DFT results

| Formula | Space group | System | Method | Remark | Result |
|---|---|---|---|---|---|
| otherwise H-passivated Si(001)-(2×1) surface | - | band of the bend of CH bonded to C and Si (the 3rd highest in wavenumber of 3 such; one mode per cell) at the reacting site after the step C2H2(g) → C2H2* (at the two atoms of one dimer (bare Si and bare Si)), cell area 2.4 nm² | rev-vdW-DF2 | the product may have lower forms | harmonic wavenumber 676 cm-1 |
| baddeleyite (zirconia) | - | hydrogen interstitial defect neighboring a fluorine atom occupying an oxygen lattice site, charge 0, at a 3-fold site of O, C1 symmetry, local vibrational mode: the 2nd highest of 3 | r²SCAN | - | harmonic wavenumber 1328 cm-1; harmonic wavenumber (72-site cell, one k-point) 1322 cm-1; harmonic wavenumber (D in place of the defect's H) 954 cm-1 |
| Ge(100)-2×1 saturated with one OH and one H per dimer (OH groups aligned on one side of the row) | - | gain peak (mostly the O-H stretch of OH bonded to Ge and Hf) in the infrared difference spectrum (after less before, reacting groups only, field normal to the surface, 20 cm-1 line width) of the step O-H* + HfCl4 → O-HfCl3* + HCl, cell area 1.3 nm² | r2SCAN+rVV10 | the product may have lower forms | harmonic wavenumber 3634 cm-1 |
| (0001) face of beta-Si3N4 carrying 6.0 NH2 sites and 6.0 NH sites per nm² | - | band of the Si-N stretch of NH2 bonded to Si (mixed with the motion of the slab's own bonds; 4 modes per cell) at the reacting site before the step N-H* + MoF6 → N-MoF5* + HF, cell area 1.5 nm² | PBEsol | such values missed their lab check in r2SCAN+rVV10 | harmonic wavenumber (intensity-weighted mean) 822 cm-1 |
| HfO2 (hafnium oxide) | Pca21 | nitrogen atom occupying an oxygen lattice site neighboring a fluorine atom occupying an oxygen lattice site, charge +2, at a 3-fold site of O, C1 symmetry, local vibrational mode: the only one | RPBE at r2SCAN's lattice | its lab check passed, but had no case like this; may lie within the host's longitudinal optical band | harmonic wavenumber 785 cm-1 |
| α-cristobalite SiO2(101) with a single-silanol density of 4.9 nm⁻² | - | band of the torsion of NH2 bonded to Mo (one mode per cell) at the reacting site after the step O-MoCl4* + NH3 → O-MoCl3(NH2)* + HCl (earlier: MoCl5 binds at O-H and loses Cl as HCl), cell area 1.6 nm² | PBEsol | such values missed their lab check in r2SCAN+rVV10; the product may have lower forms | harmonic wavenumber 480 cm-1 |
| α-Al2O3 | R-3c | interstitial H, charge +1, C1 symmetry, local vibrational mode: the 3rd highest of 3, a bend or wag of H across its bond to O | PBEsol at r2SCAN's lattice | - | harmonic wavenumber 975 cm-1 |
| 4H-SiC | P63mc | interstitial C next to interstitial H, 4H polytype, charge 0, Cs symmetry, local vibrational mode: the highest of 7, mainly a stretch of C-H | r²SCAN | - | harmonic wavenumber 2919 cm-1; harmonic wavenumber (D in place of the defect's H) 2136 cm-1; harmonic wavenumber (¹³C in place of ¹²C at the defect's C) 2912 cm-1 |